When OsSc2Tl (P4/mmm) is calculated with DFT-r2SCAN, the real part of the dielectric function at 633 nm is 3.3 and the absorptive part ε2 of the complex permittivity for 633 nm light is 26. We ran r²SCAN+rVV10 on ClHLu (R-3m) and found that its real part of the dielectric function at 633 nm is 7.1 and its absorptive part ε2 of the complex permittivity for 633 nm light is 4.0. When Pd8Sb2Ti (Immm) is calculated with DFT-r2SCAN, the real part of the dielectric function at 633 nm is -5.2 and the absorptive part ε2 of the complex permittivity for 633 nm light is 27. We ran DFT-r2SCAN on In2MgRh2 (Imma) and found that its real part of the dielectric function at 633 nm is -4.4 and its absorptive part ε2 of the complex permittivity for 633 nm light is 11. When CaGe2Rh (Cmcm) is calculated with DFT-r2SCAN, the real part of the dielectric function at 633 nm is -2.1 and the absorptive part ε2 of the complex permittivity for 633 nm light is 10. We ran DFT-r2SCAN on YScP2 (P4/mmm) and found that its real part of the dielectric function at 633 nm is 8.2 and its absorptive part ε2 of the complex permittivity for 633 nm light is 12. When Ni2ScSi2 (I4/mmm) is calculated with DFT-r2SCAN, the real part of the dielectric function at 633 nm is -0.84 and the absorptive part ε2 of the complex permittivity for 633 nm light is 9.8. We ran r²SCAN+U+rVV10 on K2NiBr6 (Fm-3m) and found that its real part of the dielectric function at 633 nm is 2.5 and its absorptive part ε2 of the complex permittivity for 633 nm light is 0.64. We ran DFT-r2SCAN on CoIrNb (P6_3/mmc) and found that its real part of the dielectric function at 633 nm is 15 and its absorptive part ε2 of the complex permittivity for 633 nm light is 35. We ran DFT-r2SCAN on Mg2Pd3 (C2/m) and found that its real part of the dielectric function at 633 nm is -9.7 and its absorptive part ε2 of the complex permittivity for 633 nm light is 18. When LuTe3 (Cmcm) is calculated with r²SCAN+rVV10, the real part of the dielectric function at 633 nm is -3.7 and the absorptive part ε2 of the complex permittivity for 633 nm light is 2.7. When Pt5RuSc6 (Cmmm) is calculated with DFT-r2SCAN, the real part of the dielectric function at 633 nm is -6.0 and the absorptive part ε2 of the complex permittivity for 633 nm light is 9.1. When SrAu4Ga4 (P42/nmc) is calculated with DFT-r2SCAN, the real part of the dielectric function at 633 nm is -13 and the absorptive part ε2 of the complex permittivity for 633 nm light is 21. When AuBaGe (P2_13) is calculated with DFT-r2SCAN, the real part of the dielectric function at 633 nm is 5.5 and the absorptive part ε2 of the complex permittivity for 633 nm light is 13. When Al6SrY (Pmm2) is calculated with DFT-r2SCAN, the real part of the dielectric function at 633 nm is -7.3 and the absorptive part ε2 of the complex permittivity for 633 nm light is 30. When Ga4InPt3Y2 (P-4m2) is calculated with DFT-r2SCAN, the real part of the dielectric function at 633 nm is -3.7 and the absorptive part ε2 of the complex permittivity for 633 nm light is 14. We ran DFT-r2SCAN on Ag5Au (Amm2) and found that its real part of the dielectric function at 633 nm is -17 and its absorptive part ε2 of the complex permittivity for 633 nm light is 3.3. When Mo2Si6Ti (C222) is calculated with DFT-r2SCAN, the real part of the dielectric function at 633 nm is 21 and the absorptive part ε2 of the complex permittivity for 633 nm light is 22. We ran DFT-r2SCAN on P2YZr (R-3m) and found that its real part of the dielectric function at 633 nm is 5.8 and its absorptive part ε2 of the complex permittivity for 633 nm light is 7.3. We ran DFT-r2SCAN on AlBe2Zr2 (P4/mbm) and found that its real part of the dielectric function at 633 nm is 0.64 and its absorptive part ε2 of the complex permittivity for 633 nm light is 26. We ran DFT-r2SCAN on Al6Ga12Pd (R-3) and found that its real part of the dielectric function at 633 nm is -31 and its absorptive part ε2 of the complex permittivity for 633 nm light is 33. When Cu2La2Sn (Cmmm) is calculated with DFT-r2SCAN, the real part of the dielectric function at 633 nm is 1.2 and the absorptive part ε2 of the complex permittivity for 633 nm light is 16. When P3PtSr2 (Fmmm) is calculated with DFT-r2SCAN, the real part of the dielectric function at 633 nm is 8.2 and the absorptive part ε2 of the complex permittivity for 633 nm light is 13. When B4BaRh4 (P4_2/n) is calculated with DFT-r2SCAN, the real part of the dielectric function at 633 nm is 5.9 and the absorptive part ε2 of the complex permittivity for 633 nm light is 20. When La2Ir3ZnAl4 (P-4m2) is calculated with DFT-r2SCAN, the real part of the dielectric function at 633 nm is -2.5 and the absorptive part ε2 of the complex permittivity for 633 nm light is 17. When Sc4GaAsSe2 (P2/m) is calculated with DFT-r2SCAN, the real part of the dielectric function at 633 nm is 3.5 and the absorptive part ε2 of the complex permittivity for 633 nm light is 12. We ran DFT-r2SCAN on TaMoIr6 (P-6m2) and found that its real part of the dielectric function at 633 nm is 19 and its absorptive part ε2 of the complex permittivity for 633 nm light is 36. When CuNiSn (P4_2/mmc) is calculated with DFT-r2SCAN, the real part of the dielectric function at 633 nm is 2.7 and the absorptive part ε2 of the complex permittivity for 633 nm light is 12. We ran DFT-r2SCAN on AgPt2Zr (P4/mmm) and found that its real part of the dielectric function at 633 nm is 19 and its absorptive part ε2 of the complex permittivity for 633 nm light is 18. We ran r²SCAN+rVV10 on La5As4S (Immm) and found that its real part of the dielectric function at 633 nm is 9.1 and its absorptive part ε2 of the complex permittivity for 633 nm light is 7.4. When BaIn4LaRh2 (Amm2) is calculated with DFT-r2SCAN, the real part of the dielectric function at 633 nm is 4.2 and the absorptive part ε2 of the complex permittivity for 633 nm light is 19. When Ag5La4Pd2 (P2/m) is calculated with DFT-r2SCAN, the real part of the dielectric function at 633 nm is -5.5 and the absorptive part ε2 of the complex permittivity for 633 nm light is 12.